SnPbSi (space group Imm2) by DFT (r2SCAN) => volume 31 Å³ per atom
CuAgB₂Se₄ (space group P1̄) by GAM => volume 23 Å³ per atom